Simulation summary

TiMoN2 (space group #12), substitutional W on the Mo site (W_Mo) (site 3 of 3), 1 out of 8 | PBEsol | energy of substitution: 0.29 eV